Within r²SCAN+D3(BJ), the (110) face of cubic AgPdYMg (F-43m) (16.8 Å thin film) is found to have a DOS within ~0.2 eV of EF of 0.621 states/eV per atom.
The (110) face of fluorite-type Sn2Pt (4.6 Å thin film) was studied in DFT (LDA), where its DOS within ~0.2 eV of EF equals 0.688 states/eV per atom.
Within mTASK, the (100) face of tetragonal Ga2In2Ca (I4/mmm) (9.1 Å thin film) is found to have a DOS within ~0.2 eV of EF of 0.408 states/eV per atom.
Within DFT-HSE06, the (11-20) face of rhombohedral GaMo2C (R3m) (4.5 Å thin film) is found to have a DOS within ~0.2 eV of EF of 0.328 states/eV per atom.